DFT results

Task: estimate the r2SCAN meta-GGA result for wurtzite Al0.67Sc0.33N with B on 16.7% of the cation sites ((0001) film at +1% biaxial strain, one quasi-random Al24Sc16B8N48 cell, single domain) (remark: not checked against measurements).
Answer: elastic constant C11 265 GPa, elastic constant C12 133 GPa, elastic constant C13 116 GPa, elastic constant C33 187 GPa and elastic constant C44 99 GPa

Task: estimate the DFT (PBEsol) result for wurtzite ZnO with Al on 12.5% of the cation sites and compensating vacancies on 6.25% of the cation sites (stress-free, one quasi-random Zn39Al6O48 cell, single domain) (remark: not checked against measurements).
Answer: elastic constant C11 180 GPa, elastic constant C12 103 GPa, elastic constant C13 90 GPa, elastic constant C33 183 GPa and elastic constant C44 36 GPa

Task: estimate the DFT-LDA result for cerium-doped Hf0.5Zr0.5O2 in the polar Pca2_1 phase, Ce on 6.25% of cation sites (single-domain (001) epitaxial film at -3% in-plane biaxial strain, single Hf15Zr15Ce2O64 SQS, 1 ∥ long axis, 3 ∥ polarization defined relative to the fluorite phase) (remark: not checked against measurements).
Answer: elastic constant C11 478 GPa, elastic constant C22 403 GPa, elastic constant C33 439 GPa, elastic constant C23 170 GPa, elastic constant C13 169 GPa and elastic constant C12 231 GPa

Task: estimate the DFT-LDA result for w-AlN:B with B at 16.7% of cation sites ((0001) film, 0% biaxial strain, one Al40B8N48 SQS, single-domain) (remark: not checked against measurements).
Answer: elastic constant C11 431 GPa, elastic constant C12 152 GPa, elastic constant C13 124 GPa, elastic constant C33 399 GPa and elastic constant C44 128 GPa

Q: What does r2SCAN meta-GGA give for wurtzite GaN with Zn on 8.33% of the cation sites and Si on 8.33% of the cation sites ((0001) film at -2% biaxial strain, one quasi-random Ga40Zn4Si4N48 cell, single domain) (remark: not checked against measurements)?
A: The elastic constant C11 is 391 GPa, the elastic constant C12 is 162 GPa, the elastic constant C13 is 105 GPa, the elastic constant C33 is 432 GPa and the elastic constant C44 is 92 GPa.

Q: What does DFT (PBEsol) give for Sc,H-codoped polar orthorhombic HfO2 (Pca2₁) with Sc on 3.12% of cation sites and H on 1.56% of anion sites (fully relaxed (zero stress), one Hf31ScO63H SQS realization, single ferroelectric domain, Voigt axes 1 ∥ long lattice vector and 3 ∥ P counted from fluorite) (remark: not checked against measurements)?
A: The elastic constant C11 is 389 GPa, the elastic constant C22 is 393 GPa, the elastic constant C33 is 387 GPa, the elastic constant C23 is 130 GPa, the elastic constant C13 is 118 GPa and the elastic constant C12 is 151 GPa.

Task: estimate the r2SCAN+rVV10 result for Sn-doped, O-deficient polar orthorhombic Pca2_1 HfO2 with Sn on 6.25% of cation sites and uncompensated vacancies on 1.56% of O sites (fully relaxed (zero stress), one Hf30Sn2O63 SQS realization, single ferroelectric domain, Voigt axes 1 ∥ long lattice vector and 3 ∥ P counted from fluorite) (remark: not checked against measurements).
Answer: elastic constant C11 372 GPa, elastic constant C22 390 GPa, elastic constant C33 388 GPa, elastic constant C23 125 GPa, elastic constant C13 103 GPa and elastic constant C12 137 GPa

Task: estimate the HSE06 hybrid DFT result for Sc,W-codoped polar orthorhombic HfO2 (Pca2₁) with 6.25% Sc and 3.12% W on the cation sites (fully relaxed (zero stress), one Hf29Sc2WO64 SQS realization, single ferroelectric domain, Voigt axes 1 ∥ long lattice vector and 3 ∥ P counted from fluorite) (remark: not checked against measurements).
Answer: elastic constant C11 347 GPa, elastic constant C22 409 GPa, elastic constant C33 404 GPa, elastic constant C23 127 GPa, elastic constant C13 94 GPa and elastic constant C12 130 GPa

Task: estimate the DFT-LDA result for polar Pca2₁ ZrO2 containing Y on 6.25% of cation sites together with compensating O-site vacancies on 1.56% of O sites (single-domain (001) epitaxial film at +2% in-plane biaxial strain, single Zr30Y2O63 SQS, 1 ∥ long axis, 3 ∥ polarization defined relative to the fluorite phase) (remark: not checked against measurements).
Answer: elastic constant C11 301 GPa, elastic constant C22 358 GPa, elastic constant C33 334 GPa, elastic constant C23 114 GPa, elastic constant C13 99 GPa and elastic constant C12 106 GPa

Q: What does DFT (PBEsol) give for wurtzite Al0.75Sc0.25N with Hf on 6.25% of the cation sites and compensating vacancies on 2.08% of the cation sites ((0001) film at -1% biaxial strain, one quasi-random Al32Sc12Hf3N48 cell, single domain) (remark: not checked against measurements)?
A: The elastic constant C11 is 295 GPa, the elastic constant C12 is 157 GPa, the elastic constant C13 is 127 GPa, the elastic constant C33 is 208 GPa and the elastic constant C44 is 94 GPa.

Task: estimate the HSE06 hybrid DFT result for In-Gd co-doped wurtzite AlN with 4.17% In and 4.17% Gd on the cation sites (fully relaxed, single Al44In2Gd2N48 SQS, single domain) (remark: not checked against measurements).
Answer: elastic constant C11 368 GPa, elastic constant C12 139 GPa, elastic constant C13 112 GPa, elastic constant C33 350 GPa and elastic constant C44 110 GPa

Q: What does r2SCAN meta-GGA give for w-AlN:Sc with Sc at 25% of cation sites ((0001) film, +1% biaxial strain, one Al36Sc12N48 SQS, single-domain) (remark: not checked against measurements)?
A: The elastic constant C11 is 320 GPa, the elastic constant C12 is 137 GPa, the elastic constant C13 is 125 GPa, the elastic constant C33 is 226 GPa and the elastic constant C44 is 113 GPa.

Task: estimate the DFT (PBEsol) result for polar orthorhombic (Pca21) HfO2 with Ce on 6.25% of the cation sites ((111) film at -1% biaxial strain, one quasi-random Hf30Ce2O64 cell, single domain, axis 1 the long one and 3 along the polarization as counted from fluorite) (remark: not checked against measurements).
Answer: elastic constant C11 400 GPa, elastic constant C22 399 GPa, elastic constant C33 386 GPa, elastic constant C23 140 GPa, elastic constant C13 131 GPa and elastic constant C12 165 GPa

Q: What does DFT-LDA give for the polar o-phase of HfO2 (Pca2₁) ((011) film, -1% biaxial strain, single domain, axis 1 = long axis, axis 3 ∥ P (fluorite reference)) (remark: not checked against measurements)?
A: The elastic constant C11 is 460 GPa, the elastic constant C22 is 436 GPa, the elastic constant C33 is 411 GPa, the elastic constant C23 is 149 GPa, the elastic constant C13 is 149 GPa and the elastic constant C12 is 190 GPa.

Task: estimate the DFT (PBEsol) result for wurtzite Al0.75Sc0.25N with Si on 6.25% of the cation sites and compensating vacancies on 2.08% of the cation sites ((0001) film at -1% biaxial strain, one quasi-random Al32Sc12Si3N48 cell, single domain) (remark: not checked against measurements).
Answer: elastic constant C11 314 GPa, elastic constant C12 150 GPa, elastic constant C13 118 GPa, elastic constant C33 241 GPa and elastic constant C44 87 GPa

Task: estimate the DFT (PBEsol) result for polar orthorhombic (Pca21) Hf0.5Zr0.5O2 with Y on 12.5% of the cation sites and compensating vacancies on 3.12% of the O sites ((111) film at +2% biaxial strain, one quasi-random Hf14Zr14Y4O62 cell, single domain, axis 1 the long one and 3 along the polarization as counted from fluorite) (remark: not checked against measurements; the polar phase is strongly distorted).
Answer: elastic constant C11 278 GPa, elastic constant C22 356 GPa, elastic constant C33 360 GPa, elastic constant C23 118 GPa, elastic constant C13 87 GPa and elastic constant C12 109 GPa